Simulation summary

| Compound | Space group | System | Functional | Remark | Result |
|---|---|---|---|---|---|
| K2InGaTe4 | I-4, tetragonal | - | HSE06 hybrid DFT | - | crystallographic density Dx 4.091 g/cc; mean NN distance 2.869 angstrom; a 7.954 angstrom; mean nearest-neighbour (NN) distance of gallium for a coordination number of 4 2.627 angstrom; mean nearest-neighbour (NN) distance of indium for a coordination number of 4 2.796 angstrom |
| (10-10)-oriented Sc3FeGa3Sn2 surface | P-62m, hexagonal | 6.0 Å thick layer | HSE06 hybrid DFT | - | theoretical E_gap 0.00 eV |
| TiGeTe4 | Cmc21 | - | rVV10 | - | cell volume per atom 29.3 A^3/atom |
| (10-11)-oriented NiCu2Sn4 surface | R-3m, rhombohedral | 10.8 Å thick layer | DFT-LDA | doubtful: it includes the strain energy of another functional's geometry | surface formation energy 1.04 J/m2 |
| B4P2AsSb | R3m, rhombohedral | neutral Sb vacancy (V_Sb), 72-atom supercell, referenced to the pure elements | HSE06 hybrid DFT | doubtful: it includes the strain energy of another functional's geometry | ΔEf 3.46 eV |
| NaLiTe | P4/nmm | (100) surface, 11.2 Å film | HSE06 hybrid DFT | - | theoretical lowest direct bandgap 2.646 eV |
| Li2FeSiO4 | Pmn21 | Sb substituting for Fe, 1 in 4 | r2SCAN meta-GGA | - | total spin moment per cell 11 Bohr magnetons; largest atomic spin magnetic moment 3.220 Bohr magnetons |
| EuCdSn | P63mc, hexagonal | Ga substitutional on Sn (Ga_Sn), 1-in-12 replacement | r2SCAN meta-GGA | - | spin polarization near EF 95.73 %; total spin moment per cell 83.66 Bohr magnetons; largest atomic spin magnetic moment 6.929 Bohr magnetons |
| Pt2AuZn6 | C2/m, monoclinic | - | r2SCAN meta-GGA | - | separation of the closest pair of atoms 2.646 angstrom |
| (0 0 1)-oriented VMo2 surface | Cmcm, orthorhombic | 13.0 Å thick layer | r2SCAN meta-GGA | - | E_vac − EF 4.56 eV |
| SnPt15Al8 | Cm | - | HSE06 hybrid DFT | - | DOS within ~0.4 eV of EF 0.221 states/eV per atom |
| Ba8Ca | I4/mmm | (100) surface, 12.8 Å film | r2SCAN meta-GGA | - | surface formation energy 0.39 J/m2 |
| Ba2Ag2AsSb | P-6m2, hexagonal | neutral As vacancy (V_As), 24-atom supercell, referenced to the pure elements | r2SCAN meta-GGA | - | ΔEf 3.34 eV |
| La4Rh | I41/amd | Ca substituting for La, 1 in 24 | r2SCAN+SOC | - | DOS within ~0.4 eV of EF 1.149 states/eV per atom |
| CoBiAsO5 | P-1 | neutral Co-on-As antisite, 32-atom cell | HSE06 hybrid DFT | doubtful: the run may have ended in a false, metastable or unconverged electronic or spin state | theoretical largest energy gap near the Fermi level 0.887 eV; theoretical energy gap between occupied and unoccupied states 0.887 eV; total spin moment per cell 16 Bohr magnetons; largest atomic spin magnetic moment 3.134 Bohr magnetons |
| VPt3S8 | P-3m1, trigonal | Fe substitutional on Pt (Fe_Pt) (site 1 of 2), 1-in-9 replacement | vdW-DF-cx | - | DOS within ~0.4 eV of EF 0.394 states/eV per atom; spin polarization near EF 23.74 %; total spin moment per cell 5.036 Bohr magnetons; largest atomic spin magnetic moment 1.432 Bohr magnetons |
| (1 0 0)-oriented LaAuInGa2 surface | Imm2, orthorhombic | 4.3 Å thick layer | N12 | - | E_vac − EF 3.89 eV |
| CaMg14Hf | P4/mmm, tetragonal | - | HISS | - | DOS within ~0.4 eV of EF 0.449 states/eV per atom |
| AgInSnTe4 | I-4, tetragonal | - | B3PW91 | - | theoretical largest energy gap near the Fermi level 1.712 eV; theoretical energy gap between occupied and unoccupied states 1.712 eV |
| Cd8STe7 | Amm2, orthorhombic | neutral Te vacancy (V_Te) (site 1 of 4), 32-atom supercell, referenced to the pure elements | HSE06 hybrid DFT | doubtful: it includes the strain energy of another functional's geometry | ΔEf 2.72 eV |
| (11-20)-oriented Mg4Ir2GeSi surface | P-6m2, hexagonal | 10.5 Å thick layer | MS0 | doubtful: it includes the strain energy of another functional's geometry | surface formation energy 1.46 J/m2 |
| Cu2ZnSiS4 | Pmn21 | Pb substituting for Zn, 1 in 4 | r2SCAN meta-GGA | - | ΔE_sub 1.42 eV |
| Fe5Co3 | P4/mmm, tetragonal | neutral Co vacancy (V_Co) (site 1 of 2), periodic cell with 32 atoms | PBEsol+DMFT | - | largest screened d-shell local moment in the paramagnetic phase 2.354 Bohr magnetons; maximum short-time (τ = 0) d-shell moment 2.661 Bohr magnetons |
| Ga8TeSe3S4 | Pm | neutral Ga-on-Se antisite (site 2 of 3), 32-atom cell, from the pure elements | DFT-LDA | doubtful: it includes the strain energy of another functional's geometry | ΔEf 2.90 eV |
| WAu3 | Fm-3m | - | r2SCAN meta-GGA | - | crystallographic density Dx 18.96 g/cc; mean NN distance 2.804 angstrom; a 6.475 angstrom; mean nearest-neighbour (NN) distance of tungsten for a coordination number of 8 2.804 angstrom; mean nearest-neighbour (NN) distance of gold for a coordination number of 8 2.804 angstrom |
| K3H2F | Immm, orthorhombic | Se substitutional on F (Se_F), 1-in-5 replacement | r2SCAN+rVV10 | - | theoretical largest energy gap near the Fermi level 3.614 eV; theoretical energy gap between occupied and unoccupied states 0.362 eV |
| BiSb2GaSe6 | - | neutral Sb vacancy (V_Sb) (5-fold site) in a sheet, 20-atom supercell, referenced to the pure elements | DFT-LDA | doubtful: it includes the strain energy of another functional's geometry | ΔEf 1.42 eV |
| Zr3S3Se2Te | Cm, monoclinic | 2D sheet, thickness of 2 layers | TASK | doubtful | IP 5.34 eV |
| Ta5MoPt10 | Immm, orthorhombic | - | PET-OMAD-S (machine-learned potential) | - | isotropic aggregate VS 2.380 km/s; θD from elastic constants 317.7 K |
| (11-20)-oriented PbRuTeO6 surface | P312, trigonal | 5.3 Å thick layer | r2SCAN meta-GGA | - | net spin moment 0.00 μ_B/atom |
| (0 1 0)-oriented W2NiB2 surface | Immm, orthorhombic | 6.8 Å thick layer | DFT (PBEsol) | - | E_vac − EF 5.15 eV |
| (1 1 0)-oriented LaNi3Zn2 surface | Cmcm, orthorhombic | 6.1 Å thick layer | DFT (PBEsol) | - | surface formation energy 1.42 J/m2 |